Calculated properties

Bi2Sb (bismuth antimonide) (space group P-3m1), (01-11) face; r²SCAN+rVV10; E_surf: 0.44 J m-2
NaBaBr3 (space group Pnma); r2SCAN; mass per unit volume: 4.10 g/cc; energy of cohesion: 3.65 eV atom⁻¹
Mo2NH2 (space group Fdd2); r2SCAN; volume per atom: 8.2 Å³ per atom
Zr2Co2SnTe (zirconium cobalt tin telluride) (space group R3m); r²SCAN+rVV10; magnetic moment per atom: 0.00 μ_B/atom
Sc8AsSe7 (space group Fm-3m); isotropic Eliashberg theory in r²SCAN; isotropic Eliashberg T_c: 2.0 K
IrPS (space group Pmn21); r2SCAN; B_0: 195 GPa
MgRhIn intermetallic (space group P42/mmc); r2SCAN; magnetic moment per atom: 0.00 μ_B/atom
YSc2O (yttrium scandium oxide) (space group R-3m); a learned potential, on a structure that the potential relaxed and DFT didn't; MLIP-relaxed volume (no DFT relaxation): 19.01 Å³ per atom; E_f (MLIP energy and geometry, not DFT-relaxed): -1.503 eV atom⁻¹; MLIP energy above competing phases (MLIP-relaxed structure, no DFT relaxation): 160 meV atom⁻¹
Si6As8Se3 (space group P3m1); r²SCAN+D4; shear modulus μ: 20 GPa; modulus of elasticity: 49 GPa
HgAg2GeTe4(110) surface (space group I-4); r²SCAN+rVV10; E_surf: 0.43 J m-2
TiGeVO6 (space group P-421m); r²SCAN+U; volume per atom: 9.9 Å³ per atom
alpha-Li2O; r²SCAN, from the elastic constants; longitudinal sound velocity v_l (polycrystalline average): 9.53 km s⁻¹; shear-wave speed in the polycrystal: 6.05 km s⁻¹; θ_D from the elastic constants C_ij: 987 K
CdScInO4 (space group Pnma); r2SCAN; magnetic moment per atom: 0.00 μ_B/atom
LaY7O12 (lanthanum yttrium oxide) (space group C2/c); HSE06, of the electrons alone, at long wavelengths; optical anisotropy Δn: 0.002; optical index n: 1.894
Hf4Zr6Co9AuSn2Bi8 (space group P-4), temperature: 900, bands: hse06, carriers: electrons, doping: 19; strained cells' levels (r²SCAN, without spin-orbit coupling); CBM deformation potential E_def: 0.4 eV
In2MgSe2I2 (space group R-3m); r²SCAN+rVV10; volume per atom: 31.6 Å³ per atom